Simulation summary

tetragonal Ru3Mo4 in I4/mmm was studied in HSE06 hybrid DFT, where its E_form equals 0.24 eV atom⁻¹.